First-principles data

HSE06 predicts that B in an interstitial position in 4H-silicon carbide in P63mc (4H polytype, charge 0, spin 1/2, about Cs symmetry, nucleus: C with 4 Si at 1.88 to 1.91 Å, 2.99 Å from the atom with the most spin) (remark: this charge is never the stable one) has a smallest-magnitude principal value of the ¹³C hyperfine tensor of 9.99 MHz, a middle principal component of the carbon-13 HFC tensor (ordered by magnitude) of 10.1 MHz, a largest-magnitude principal value of the ¹³C hyperfine tensor of 13.0 MHz and a core spin-polarisation contribution to the ¹³C Fermi contact term of -0.01 MHz.

r2SCAN+rVV10 gives the reaction [C4H11O3P]* + Ru(tmm)(CO)3 → [C4H11O3P]Ru(tmm)(CO)2* + CO (Ru(tmm)(CO)3 = tricarbonyl(trimethylenemethane)ruthenium) at a full inhibitor layer of butylphosphonic acid (bound by BuPO3H2 + OH* → PC4H10O3* + H2O; 4.5 per nm²) on hydroxylated ZrO2(-111) in the monoclinic phase, with 4.5 bridging OH/nm² (lateral cell area: 1.33 nm²) (remark: not checked against measurements; an unconfirmed saddle; the reference layer relaxed to a lower form) an apparent activation energy relative to the separated reactants of 1.51 eV and an activation energy from the adsorbed state of 2.12 eV.

r2SCAN+rVV10 gives a rutile TiO2 supercell (16 formula units) containing 1 oxygen vacancy and 2 Al substituting for Ti (lowest arrangement found, (101) film at 0% biaxial strain, space group Fmm2) (remark: not checked against measurements; functionals give different space groups; for one orientation of the dopants) a mean aluminum–ligand distance of 1.901 Å, a shortest Al bond length of 1.865 Å, an Al effective coordination number of 5.9, a maximum displacement of aluminum atoms from their ideal sites of 0.07 Å, a mean titanium–ligand distance of 1.936 Å and a shortest Ti bond length of 1.752 Å.

B2GP-PLYP-D3(BJ)//ωB97X-D3(BJ) predicts that the gas-phase dissociative ionization e⁻ + Mo(EtCp)(CO) → Mo(CO) + EtCp⁺ + 2 e⁻ (remark: not checked against measurements; spin-contaminated; a ground state's spin is unsure) has a thermodynamic threshold (T = 0 K) of 12.41 eV.

LAK on r2SCAN geometries predicts that a Ga atom (neighbours O at 1.87, 1.92 and 1.94 Å; nearest metal Ga at 2.88 Å; 1.91 Å from the defect) with the most spin in its sphere at an O vacancy (charge +1; the missing O was bonded to 2 Ga; nearest metals Ga at 1.7 Å, Ga at 1.9 Å, Ga at 3.0 Å, Ga at 3.5 Å and Ga at 3.6 Å) in a-Ga2O3 (remark: not checked against measurements; a learned potential made the glass; the isotropic part lacks core polarization; this form is never the stable one in HSE06) has an a_iso for ⁶⁹Ga of 3013 MHz, a principal value of A(⁶⁹Ga) with the smallest magnitude of 2936 MHz, a gallium-69 principal hyperfine parameter A of intermediate magnitude of 2939 MHz and a ⁶⁹Ga hyperfine principal value (largest in magnitude) of 3165 MHz.

r2SCAN+rVV10 predicts that one Co atom on a free-standing 1H-MoSe2 sheet missing one complete MoSe_6 trigonal prism (remark: not checked against measurements; the empty opening is metastable; the atom falls into the opening, which then holds it; a hop in from further out wasn't calculated; leaving the opening costs more) has a permeation barrier across the sheet, referenced to the landing site of 0.00 eV.

PBEsol predicts that the band of the antisymmetric deformation of CH3 bonded to N (12 modes per cell) at the reacting site after the step N-H* + Hf(NMe2)4 → N-Hf(NMe2)3* + HNMe2 on β-Si3N4(0001) with NH2 and NH coverages of 6.0 and 6.0 nm⁻² (lateral cell size 1.5 nm²) (remark: such values missed their lab check in r2SCAN+rVV10; the product may have lower forms) has a mean harmonic wavenumber weighted by IR intensity of 1408 cm^-1.

rev-vdW-DF2 predicts that the reaction Mo((CH3)3CN)2N* → Mo((CH3)3CN)2* + N* on Mo/N-terminated β-Mo2N(001) (remark: this method missed its lab check; the program warned about an electronic state) has an activation energy (Ea) relative to the adsorbed reactant state of 0.75 eV.

r2SCAN+rVV10//rev-vdW-DF2 predicts that MoO2(acac)2 adsorbed on Mo(110) precovered with 4.6 H per nm² (1.75 nm² cell, acac: acetylacetonate) (remark: the same calculation in rev-vdW-DF2 missed its lab check on clean surfaces; an adsorbed state may be short-lived) has an adsorption energy ΔE_ads (exothermic negative) of -6.49 eV and a ΔΔE_ads vs. clean surface (positive = weaker binding) of 0.18 eV.

HSE06 predicts that a substitutional B atom adjacent to Ni in an interstitial position in silicon (Si) (most stable configuration of each charge state) has a ΔE_form at ε_vol = -1.5% (hydrostatic), q = -1, EF at VBM of -139 meV, a ΔE_form at ε_vol = +1.5% (hydrostatic), q = -1, EF at VBM of 132 meV, a strain-induced change in formation energy of the defect in charge state -1 with the Fermi level at the valence band maximum, most favourable orientation, (001) biaxial strain of -2% of -347 meV, a formation enthalpy change of the defect in charge state -1 with uniaxial loading along [110] to -1% strain, preferred orientation, Fermi energy at the valence-band edge of -132 meV and a formation enthalpy change of the defect in charge state -1 with uniaxial loading along [110] to +1% strain, preferred orientation, Fermi energy at the valence-band edge of 8 meV.

ωB97M-V//ωB97X-D3(BJ) predicts that gas-phase fragmentation of the CBr2I⁻ anion to CBr2⁻ and atomic iodine (remark: not checked against measurements) has a reaction energy for dissociation at 0 K of 2.07 eV.

r2SCAN+rVV10 gives Al(NMe2)3 adsorbed on bare Ge(100), with buckled dimers (p(2×2)) (non-dissociative adsorption, θ = 0.78 nm⁻²) a d_min(Al_ads-Ge_surf) of 2.45 Å, a d_min(N_ads-Ge_surf) of 2.06 Å, a largest change in d(Al–N) from the free to the adsorbed molecule of 0.247 Å and a largest change in d(C–N) from the free to the adsorbed molecule of 0.040 Å.